First-principles data

| compound | case | functional | remark | result |
|---|---|---|---|---|
| clean Cu(111) | reaction [C7H5O2]* + HfCl4 → Cl* + [C7H5O2]HfCl3* at a full inhibitor layer of benzoic acid (bound by PhCOOH → C7H5O2* + ½ H2; 5.4 per nm²), at a gas pressure of 10 Pa, in a 1.48 nm² simulation cell | transition-state theory on r2SCAN+rVV10 | not checked against measurements; a chelated product may be lower; an inhibitor lifts off the surface, over an unknown barrier; from a constrained structure, not a true saddle; includes a rearrangement of the surface; the top may be a constrained point on the way into the layer; with estimated vibrations | log10 of the net rate per site in s⁻¹, ignoring competing reactions (150 °C) -16.2; log10 of the net rate per site in s⁻¹, ignoring competing reactions (250 °C) -12.8; log10 of the net rate per site in s⁻¹, ignoring competing reactions (350 °C) -10.5 |
| bare W(110) | reaction MoO2(acac)2 → C10H13MoO6* + H* (by C-H scission; MoO2(acac)2 = bis(acetylacetonato)dioxomolybdenum) at a full inhibitor layer of butanethiol (bound by BuSH → C4H9S* + ½ H2; 6.1 per nm²), 1.48 nm² cell | r2SCAN+rVV10 | not checked against measurements; from a constrained structure, not a true saddle | transition-state energy (relative to the separated reactants) 5.69 eV; activation barrier (from the adsorbed state) 6.39 eV; shift of the transition-state energy by the inhibitor (inhibited less uninhibited surface, each at its best site) 11.99 eV |
| amorphous HfO2 film surface with an areal OH density of 6.7/nm² | diethylzinc adsorbed on a full inhibitor layer of butanethiol (bound by BuSH + OH* → C4H9S* + H2O; 3.3 per nm²), less one molecule per cell,, at a gas pressure of 10 Pa, in a 1.19 nm² simulation cell | transition-state theory on HSE06-D3(BJ)//r2SCAN+rVV10 | not checked against measurements; one patch of a glass that a learned potential made; with estimated vibrations | log10 of the equilibrium fractional coverage by the intact molecule, ignoring reactions (250 °C) -6.2 |
| Mo(110), with half a layer of O in threefold hollows (2×1) | reaction MoCl5 → MoCl4* + Cl* at a full inhibitor layer of butanethiol (bound by BuSH → C4H9S* + ½ H2; 5.0 per nm²), less one molecule per cell,, 1.82 nm² cell | r2SCAN+rVV10 | not checked against measurements; a product has no bond to the surface, and might desorb; the reference layer relaxed to a lower form | reaction energy (from the separated reactants to the adsorbed products) -1.75 eV |
| SiOCH model surface of methylated a-SiO2 (2.8 Si-CH3/nm², 1.4 OH/nm²) | reaction O-[C3H9Si]* + Ni(dmap)2 → O-Ni(dmap)* + [C3H9Si]dmap (Ni(dmap)2 = bis(1-dimethylamino-2-propoxo)nickel) at a full inhibitor layer of (dimethylamino)trimethylsilane (bound by SiMe3(NMe2) + H* → SiC3H9* + C2H7N; 0.7 per nm²), 1.45 nm² supercell | optB88-vdW//r2SCAN+rVV10 | not checked against measurements; an unconfirmed saddle; one patch of a glass that a learned potential made; the slab may have a lower form | transition-state energy (relative to the separated reactants) 1.14 eV; activation barrier (from the adsorbed state) 2.34 eV |
| β-Si3N4(0001) with 6.0 OH and 6.0 NH per nm², carrying the product of O-H* + Mo(MeCp)(CO)2(NO) → O-Mo(CO)2(NO)* + MeCpH | H2 adsorbed, at a gas pressure of 10 Pa, in a 1.50 nm² simulation cell | transition-state theory on r2SCAN+rVV10 | not checked against measurements; the precursor's own reaction is doubtful; the slab has a lower form | log10 of the equilibrium fractional coverage by the intact molecule, ignoring reactions (250 °C) -8.6 |
| hydroxylated rutile SnO2(110), with 4.7 terminal OH and 4.7 bridging OH per nm² | MoF6 adsorbed, 1.29 nm² cell | transition-state theory on ωB97M-V//r2SCAN+rVV10 | not checked against measurements; includes a surface proton's move; sensitive to the slab's thickness | Arrhenius activation energy of molecular desorption (250 °C) 1.23 eV; log10 of the rate constant of molecular desorption in s⁻¹ (150 °C) 2.8; log10 of the rate constant of molecular desorption in s⁻¹ (250 °C) 5.6; log10 of the rate constant of molecular desorption in s⁻¹ (350 °C) 7.5; log10 of the rate constant of molecular desorption in s⁻¹ (450 °C) 8.8 |
| amorphous-like RuO2 layer on Ru(0001) with 3.8 surface OH per nm² (modelling Ru's native oxide) | reaction AlMe3 → C3H8Al* + H* (by C-H scission; AlMe3 = trimethylaluminium), 1.57 nm² supercell | r2SCAN+rVV10 | one patch of a glass that a learned potential made; other bonds change too; the reference surface relaxed to a lower form | length of the new H-O bond in the product 0.97 Å |
| clean TiSi2(001) with the C54 structure | H2O adsorbed on a full inhibitor layer of 3-hexyne (bound by hexyne → C6H9* + H*; 2.6 per nm²), at a gas pressure of 10 Pa, in a 1.57 nm² simulation cell | transition-state theory on r2SCAN+rVV10 | this method missed its lab check on layers' densities and losses; the slab has a lower form | log10 of the equilibrium fractional coverage by the intact molecule, ignoring reactions (250 °C) -8.6 |
| H/4H-SiC(0001) (one H on every first-layer Si) | reaction Si-H* + Mo(PhEt)2 → Si-Mo(PhEt)(PhEt·H)* (Mo(PhEt)2 = bis(ethylbenzene)molybdenum), 0.98 nm² supercell | optB88-vdW//r2SCAN+rVV10 | not checked against measurements; a structure isn't fully relaxed; on the hexagonally stacked one of this polytype's two terraces; other bonds change too | reaction energy (from the separated reactants to the adsorbed products) 1.99 eV |
| Si0.5Ge0.5(100)(2×1) at 1 ML H coverage (one H on each dimer atom) | reaction Ge-H* + Si3H8 → Ge-SiH3* + SiH3(SiH3), 1.22 nm² supercell | ωB97M-V//r2SCAN+rVV10 | not checked against measurements; one random arrangement of the alloy | reaction energy (from the separated reactants to the adsorbed products) -0.74 eV; reaction energy (from the separated reactants to the separated products) -0.41 eV; desorption energy of the gaseous product 0.33 eV |
| model native oxide of Mo: a-MoO3, 4.1 OH nm⁻² | reaction Mo(C6H6)2 → Mo(C6H6)* + C6H6, 1.46 nm² supercell | r2SCAN+rVV10 | not checked against measurements; a structure isn't fully relaxed; one patch of a glass that a learned potential made; other bonds change too | reaction energy (from the separated reactants to the separated products) -1.45 eV |
| bare TiN(100) | SiH3(NSi2H6) adsorbed on a full inhibitor layer of aniline (bound by aniline → C6H6N* + ½ H2; 4.5 per nm²), 1.78 nm² cell | transition-state theory on optB88-vdW//r2SCAN+rVV10 | not checked against measurements; its electronic state is in doubt; with estimated vibrations | log10 of the rate constant of molecular desorption in s⁻¹ (150 °C) 11.8; log10 of the rate constant of molecular desorption in s⁻¹ (250 °C) 12.6 |
| clean Co(0001) | reaction Ru(tmm)(CO)3 → C7H5O3Ru* + H* (by C-H scission; Ru(tmm)(CO)3 = tricarbonyl(trimethylenemethane)ruthenium) at a full inhibitor layer of butanal (bound by butanal → C4H7O* + ½ H2; 6.1 per nm²), less one molecule per cell,, 1.47 nm² supercell | r2SCAN+rVV10 | not checked against measurements; an unconfirmed saddle; the inhibitors move aside, over an unknown barrier; the reference layer relaxed to a lower form; the top may be a constrained point on the way into the layer | transition-state energy (relative to the separated reactants) 1.41 eV; activation barrier (from the adsorbed state) 1.79 eV; shift of the transition-state energy by the inhibitor (inhibited less uninhibited surface, each at its best site) 3.80 eV |
| (0001)-oriented hexagonal La2O3 with a hydroxyl-terminated surface carrying 10.0 OH sites per nm² | bis(ethylcyclopentadienyl)ruthenium adsorbed on a full inhibitor layer of butanethiol (bound by BuSH + OH* → C4H9S* + H2O; 5.8 per nm²), less one molecule per cell,, 1.20 nm² supercell | transition-state theory on HSE06-D3(BJ)//r2SCAN+rVV10 | not checked against measurements; the slab has a lower form; the surface has many forms, and lower ones may exist; with estimated vibrations | Arrhenius activation energy of molecular desorption (250 °C) 0.68 eV; log10 of the rate constant of molecular desorption in s⁻¹ (150 °C) 10.1; log10 of the rate constant of molecular desorption in s⁻¹ (250 °C) 11.7; log10 of the rate constant of molecular desorption in s⁻¹ (350 °C) 12.7 |
| amorphous Al2O3 film surface with an areal OH density of 7.2/nm² | MoCl5 adsorbed on a full inhibitor layer of butyltrihydroxysilane (bound by Si(nBu)(OH)3 + OH* → SiC4H11O3* + H2O; 3.6 per nm²), 1.11 nm² supercell | r2SCAN+rVV10 | not checked against measurements; one patch of a glass that a learned potential made; the slab has a lower form | molecular adsorption energy (negative if bound) -0.52 eV |
| bare Ru(0001) | reaction Ru(tmm)(CO)3 → C7H5O3Ru* + H* (by C-H scission; Ru(tmm)(CO)3 = tricarbonyl(trimethylenemethane)ruthenium) at a full inhibitor layer of butanoic acid (bound by nPrCOOH → C4H7O2* + ½ H2; 6.3 per nm²), 1.57 nm² cell, gas at 10 Pa | transition-state theory on rev-vdW-DF2//r2SCAN+rVV10 | not checked against measurements; from a constrained structure, not a true saddle; the final products' energy is unknown; the inhibitors move aside, over an unknown barrier; with estimated vibrations | log10 of the net rate per site in s⁻¹, ignoring competing reactions (150 °C) -85.3; log10 of the net rate per site in s⁻¹, ignoring competing reactions (250 °C) -69.2; log10 of the net rate per site in s⁻¹, ignoring competing reactions (350 °C) -58.3 |
| hydroxyl-covered wurtzite ZnO(0001) (bridging OH coverage 5.6 nm⁻²) | reaction O-H* + Hf(NEtMe)4 → O-Hf(NEtMe)3* + HNEtMe (Hf(NEtMe)4 = tetrakis(ethylmethylamido)hafnium), at a gas pressure of 10 Pa, in a 1.08 nm² simulation cell | transition-state theory on r2SCAN+rVV10 | not checked against measurements; other bonds change too; the polar slab has an unscreened field; with estimated vibrations | Arrhenius activation energy of desorption of the gaseous product (250 °C) 0.54 eV; log10 of the prefactor of desorption of the gaseous product in s⁻¹ (250 °C) 16.0; log10 of the rate constant of desorption of the gaseous product in s⁻¹ (250 °C) 10.8 |
| GaN(0001), with OH on three in four of the top Ga atoms and H2O on the rest | MoF6 adsorbed, 1.05 nm² cell, gas at 10 Pa | transition-state theory on rev-vdW-DF2//r2SCAN+rVV10 | not checked against measurements; includes a surface proton's move; the polar slab has an unscreened field; the slab has a lower form | log10 of the equilibrium fractional coverage by the intact molecule, ignoring reactions (250 °C) -2.4 |
| silicon (100) surface, 2×1 dimer reconstruction, with one hydrogen atom on each dimer atom | reaction NiCp2 → NiC10H10* (in which the surface's Si-Si bond parts; NiCp2 = bis(cyclopentadienyl)nickel), 1.18 nm² supercell | r2SCAN+rVV10 | its electronic state is in doubt | C-Si distance at the transition state (a bond that the reaction forms, shorter of two) 2.10 Å; C-Si distance at the transition state (a bond that the reaction forms, longer of two) 3.36 Å; Si-Si distance at the transition state (a bond that the reaction breaks) 3.14 Å; lower bound on the transition state's imaginary frequency 149 cm-1 |
| pristine cubic TaN(100), distorted | reaction EtOH → OEt* + H* (by O-H scission, on the surface's metal atoms; EtOH = ethanol), 1.54 nm² supercell | optB88-vdW//r2SCAN+rVV10 | r2SCAN+rVV10 missed its lab check on barriers; a structure isn't fully relaxed; its electronic state is in doubt; the ideal slab's distortion is peculiar to this cell | activation barrier (from the adsorbed state) 0.73 eV; transition-state energy (relative to the separated reactants) -0.45 eV |
| amorphous Ta2O5 film surface with an areal OH density of 4.7/nm² | reaction Mo(MeCp)(CO)2(NO) → Mo(MeCp)(CO)(NO)* + CO (Mo(MeCp)(CO)2(NO) = dicarbonyl(methylcyclopentadienyl)(nitrosyl)molybdenum), 1.27 nm² supercell | r2SCAN+rVV10 | this method missed its lab check on barriers; one patch of a glass that a learned potential made; other bonds change too; the slab has a lower form | activation barrier (from the adsorbed state) 1.38 eV; transition-state energy (relative to the separated reactants) 0.08 eV |
| bare NiSi(010), in the setting Pnma, whose b is the shortest axis versus amorphous SiO2 with 4.1 OH per nm² | initial uptake of (cyclopentadienyl)tris(dimethylamido)hafnium with no inhibitor, at 10 Pa precursor | transition-state theory on optB88-vdW//r2SCAN+rVV10 (no better than guessing on published processes) | r2SCAN+rVV10 missed its lab check on sticking probabilities; first steps on ideal surfaces, not a film's selectivity; one patch of a glass that a learned potential made; the limits are for a further step that takes 1 s or no time; the slab has a lower form; this approach missed its lab check on selectivity; uptake on NiSi(010) may be too high | lower limit of log10 of the uptake rate on NiSi(010) over that on SiO2 (150 °C) -3.7; lower limit of log10 of the uptake rate on NiSi(010) over that on SiO2 (250 °C) -6.3; lower limit of log10 of the uptake rate on NiSi(010) over that on SiO2 (350 °C) -7.1; upper limit of log10 of the uptake rate on NiSi(010) over that on SiO2 (150 °C) 0.0; upper limit of log10 of the uptake rate on NiSi(010) over that on SiO2 (250 °C) 0.0; upper limit of log10 of the uptake rate on NiSi(010) over that on SiO2 (350 °C) 0.0 |
| amorphous WO3 with 4.1 OH per nm² (a model of tungsten's native oxide), carrying the product of Ru(PhEt)(Et-chd) → Ru(PhEt)* + Et-chd | reaction Ru(PhEt)* + H2 → RuH(PhEt)* + H* (with that H on an atom that held the fragment), at a gas pressure of 10 Pa, in a 1.46 nm² simulation cell | transition-state theory on HSE06-D3(BJ)//r2SCAN+rVV10 | not checked against measurements; a lower path may exist; its electronic state is in doubt; one patch of a glass that a learned potential made; the precursor's own reaction is doubtful | Arrhenius activation energy of the reaction from the adsorbed state (250 °C) 0.72 eV; log10 of the rate constant of the reaction from the adsorbed state in s⁻¹ (250 °C) 5.3; log10 of the reverse rate constant in s⁻¹ (250 °C) 6.5; log10 of the forward rate per site in s⁻¹, ignoring the reverse reaction (250 °C) -2.4 |